Calculated properties

## Ag4Sr [I4/mmm], neutral silver vacancy defect (8-fold site), 25-atom cell, Ag-rich growth conditions
WC results
remark: doubtful: it includes the strain energy of another functional's geometry
energy of formation: 0.50 eV

## AlCu2Co [C2/m], (010) facet, 4.0 Å thin film
DFT-HSE06 results
spin polarisation of the electronic states near the Fermi level: -2.61 %
highest spin magnetic moment among all atomic sites: 1.869 Bohr magnetons